{"compound": "hexagonal TaP", "space_group": "P-6m2", "system": "+1.2% isotropic strain within the (0001) plane", "method": "DFT-LDA", "electronic density of states near the Fermi level (within about 0.2 eV) [states/eV per atom]": 0.170, "mean Fermi speed [10⁵ m/s]": 3.972, "E_strained − E_unstrained [meV atom⁻¹]": 4.356, "average in-plane stress (tensile positive) [GPa]": 3.751}